optB86b-vdW gives the (10-2) surface of BiTeSe4 (P2/m) a surface energy of 0.3 J m⁻².
r2SCAN predicts that the (102) surface of Ti3TaOs5Ge (P21/m) has a surface energy of 2.8 J m⁻².
r2SCAN gives the (0001) surface of InAlO3 (R-3) a surface energy of 1.4 J m⁻².
r2SCAN+rVV10 gives the (011) surface of CsRbC2O4 (Pnma) a surface energy of 0.3 J m⁻².